PBE0-D3(BJ)/SMD//B3LYP-D4 predicts that the aqueous cleavage of the Ge-Si bond of Ge(OH)3-SiH3 (a cluster model of SiGe) by HF2⁻ (3 further explicit waters, etchant at 1 mol/L, associative path) (remark: this method missed its lab check; the change with temperature is unreliable; ωB97M-V's barriers for Ge and SiGe are far above those from measured etch rates) has a log10 of the Eyring rate per bond in s⁻¹ (80 °C, 1 mol/L of etchant) of -10.8.

LAK on r2SCAN geometries gives an O atom (bonded to 4 Zn at 1.90 to 2.11 Å) in amorphous ternary oxide containing indium and zinc in a mole ratio of 2 to 1 (no defects, quench #1) (remark: such values missed their lab check; a learned potential made the glass) a quadrupole coupling C_Q of ¹⁷O of 2.80 MHz.

a collision-limit estimate on ωB97M-V//PBE0-D3(BJ) predicts that the gas-phase reaction IrCp(CO)(SMe2) → IrCp(SMe2) + CO (remark: not checked against measurements; a ground state's spin is unsure) has a log10 of an upper bound on the high-pressure rate constant in s⁻¹ (200 °C) of -11.3, a log10 of an upper bound on the high-pressure rate constant in s⁻¹ (300 °C) of -6.0 and a log10 of an upper bound on the high-pressure rate constant in s⁻¹ (400 °C) of -2.4.

GGA-PBEsol gives C diffusion in bulk bcc W (remark: the same calculation in r2SCAN missed its lab check) a migration barrier of the interstitial C of 1.56 eV.

harmonic transition-state theory on rev-vdW-DF2 gives the reaction SiF3I(a) → SiF2I(a) + F(a) on RhSi(011) in the MnP structure with Si termination (axes b < a < c) (remark: this method missed its lab check on barriers; further bonds break past the saddle) a log10 of the forward rate constant in s⁻¹ (200 °C) of 5.4, a log10 of the forward rate constant in s⁻¹ (300 °C) of 6.6, a log10 of the forward rate constant in s⁻¹ (400 °C) of 7.4, a log10 of the backward rate constant in s⁻¹ (300 °C, per site at unit coverages) of -4.4 and a log10 of the reaction probability per collision from the gas (300 °C) of -5.9.

BEEF-vdW on rescaled rev-vdW-DF2 geometries gives Ni substituting for one Mo atom at a depth of 4.1 Å in Si-terminated Mo3Si(110) (remark: the same calculation in rev-vdW-DF2 missed its lab check on pure metals) a substitution energy (Ni taken from ferromagnetic solid Ni, Mo returned to solid Mo) of 1.12 eV.

ωB97M-V//r2SCAN+rVV10 gives the reaction SiH2Cl* + H* → SiH2* + HCl(g) (elimination from an adsorbed fragment; the group's Cl leaves with the other site's H, and its Si atom bonds to that site) at an atom of a step's edge and a top atom bonded to it (C-SiH2Cl and Si-H) on otherwise hydrogen-terminated 4H-SiC(0001) surface with steps one bilayer high (surface cell area 2.62 nm²) (remark: not checked against measurements) an activation barrier (from the start of the path) of 3.21 eV and a reverse barrier (from the adsorbed products) of 0.51 eV.

r2SCAN+rVV10 gives atomic carbon (one atom) on freestanding 1L 1H-WS2 with one vacancy in the top S sublayer (at the top of the permeation barrier) (remark: bonds of the sheet break open) a height above the sheet's mid-plane of -1.42 Å, a Bader charge of C of -0.60 e, a magnetic moment in the PAW sphere of C of 0.00 μB, a shortest distance from the guest C to the sheet's S of 1.72 Å, a shortest distance from the guest C to the sheet's W of 1.94 Å and a largest displacement of an atom of the sheet of 0.65 Å.